DFT results

Crystal & Space group & System & Theory & Result \\
\hline
tetragonal Hg$_{4}$ZnS$_{5}$ & I$\bar{4}$m2 & - & DFT (PBEsol) & lowest q = 0 optical phonon frequency ν$_{opt}$ (minus sign if imaginary) 21.35 1/cm \\
orthorhombic Au$_{3}$Sb$_{2}$Sn & Cmmm & - & PET-OMat-S (machine-learned potential) & lowest q = 0 optical phonon frequency ν$_{opt}$ (minus sign if imaginary) 12.13 1/cm \\
cubic HfO2 & Fm-3m & - & MACE-MPA-0 (machine-learned potential) & lowest q = 0 optical phonon frequency ν$_{opt}$ (minus sign if imaginary) 232.7 1/cm \\
cubic SnCs$_{2}$I$_{6}$ & Fm$\bar{3}$m & - & r2SCAN meta-GGA & lowest q = 0 optical phonon frequency ν$_{opt}$ (minus sign if imaginary) 11.99 1/cm \\
Sr2RuHfO6 & P4/mmm & - & MACE-MPA-0 (machine-learned potential) & lowest q = 0 optical phonon frequency ν$_{opt}$ (minus sign if imaginary) -36.45 1/cm \\
tetragonal MoReO$_{6}$ & P4mm & - & DFT (PBEsol) & lowest q = 0 optical phonon frequency ν$_{opt}$ (minus sign if imaginary) 53.25 1/cm \\
orthorhombic GaBAsSb & Pmm2 & - & PET-MAD-S 1.6 (machine-learned potential) & lowest q = 0 optical phonon frequency ν$_{opt}$ (minus sign if imaginary) 103.4 1/cm \\
tetragonal WMoO$_{6}$ & P4mm & -2.4% biaxial strain in the (001) plane & DFT (PBE) & lowest q = 0 optical phonon frequency ν$_{opt}$ (minus sign if imaginary) -456.3 1/cm \\
LiSbOS & R3m & - & vdW-DF-C09 & lowest q = 0 optical phonon frequency ν$_{opt}$ (minus sign if imaginary) 12.73 1/cm \\
tetragonal CuNaS & P4/nmm & +1% biaxial strain in the (001) plane & DFT (PBEsol) & lowest q = 0 optical phonon frequency ν$_{opt}$ (minus sign if imaginary) 84.45 1/cm \\
tetragonal NiRu & P4/mmm & - & MACE-MPA-0 (machine-learned potential) & lowest q = 0 optical phonon frequency ν$_{opt}$ (minus sign if imaginary) 157.2 1/cm \\
MgSiO$_{3}$ ilmenite & - & +1.5% biaxial strain in the (0001) plane & DFT (PBEsol) & lowest q = 0 optical phonon frequency ν$_{opt}$ (minus sign if imaginary) 275.6 1/cm \\
MoSSe & P-6m2 & -0.75% biaxial strain in the (0001) plane & DFT-LDA & lowest q = 0 optical phonon frequency ν$_{opt}$ (minus sign if imaginary) 32.87 1/cm \\
tetragonal Ag$_{2}$K$_{2}$SeTe & P4mm & - & PET-OMat-S+D3(BJ) (machine-learned potential) & lowest q = 0 optical phonon frequency ν$_{opt}$ (minus sign if imaginary) 34.18 1/cm \\
2H-WSe$_{2}$ & - & at 4 GPa & rev-vdW-DF2 & lowest q = 0 optical phonon frequency ν$_{opt}$ (minus sign if imaginary) 32.79 1/cm \\
GaS & - & 2D sheet, +6% uniaxial strain in its plane, at right angles to a shortest lattice vector, other dimensions held & DFT (PBE) & lowest q = 0 optical phonon frequency ν$_{opt}$ (minus sign if imaginary) 66.12 1/cm \\
MnCoB2 & Pmn21 & - & SevenNet-l3i5 (machine-learned potential) & lowest q = 0 optical phonon frequency ν$_{opt}$ (minus sign if imaginary) 173.4 1/cm \\
GeSSe & - & 2D sheet & DFT (PBEsol) & lowest q = 0 optical phonon frequency ν$_{opt}$ (minus sign if imaginary) 121.7 1/cm \\
rhombohedral CuTa & R$\bar{3}$m & - & EAM (force field) & lowest q = 0 optical phonon frequency ν$_{opt}$ (minus sign if imaginary) 73.13 1/cm \\
tetragonal ZrHf$_{3}$O$_{8}$ & P$\bar{4}$2m & -3% uniaxial strain along [001], other dimensions held & r2SCAN meta-GGA & lowest q = 0 optical phonon frequency ν$_{opt}$ (minus sign if imaginary) 89.98 1/cm; direction-averaged optical dielectric constant 4.878; zero-frequency electronic refractive index (directional average) 2.208; extraordinary minus ordinary refractive index -0.112 \\
In2Al2PSb3 & P3m1 & - & PET-OMAD-S (machine-learned potential) & lowest q = 0 optical phonon frequency ν$_{opt}$ (minus sign if imaginary) 33.17 1/cm \\
Tl2Te5 & I4/m & - & rev-vdW-DF2 & lowest q = 0 optical phonon frequency ν$_{opt}$ (minus sign if imaginary) 13.06 1/cm \\
cubic GaIn$_{3}$P$_{4}$ & P$\bar{4}$3m & - & PET-OMat-S (machine-learned potential) & lowest q = 0 optical phonon frequency ν$_{opt}$ (minus sign if imaginary) 63.56 1/cm \\
monoclinic GeSi$_{3}$ & C2/m & at 2 GPa & r2SCAN meta-GGA & lowest q = 0 optical phonon frequency ν$_{opt}$ (minus sign if imaginary) 98.02 1/cm \\